Computed values

TPSS run on trigonal TiNb (P3m1, No. 156) finished: calculated bandgap = 0.00 eV
DFT (PBE) run on orthorhombic Rb2PtS2 (Immm, No. 71), (001) biaxial strain, ε = -1.5% finished: calculated bandgap = 1.18 eV
DFT-LDA run on InGaTe2, sheet finished: calculated bandgap = 1.35 eV
B3LYP run on rhombohedral ordered SnSe0.5Te0.5 (R-3m, No. 166), cell parameters taken from Pb2SeTe finished: calculated bandgap = 0.87 eV
HSE06@PBE run on hexagonal NaLiBa2As2 (P-62m, No. 189), (10-10) biaxial strain, ε = -1.5% finished: calculated bandgap = 1.35 eV
HSE06 hybrid DFT run on trigonal SnO2 (P3221, No. 154), cell parameters taken from TiO2 finished: calculated bandgap = 3.50 eV [experiment: unstrained SnO2 (P42/mnm): band gap = 3.6 eV (bulk)]
BLYP run on tetragonal RuIrO4 (P-421m, No. 113), (110) biaxial strain, ε = +3% finished: calculated bandgap = 0.00 eV
HSE06@PBE run on rhombohedral GaAlAsSb (R3m, No. 160), (10-10) biaxial strain, ε = +2% finished: calculated bandgap = 0.72 eV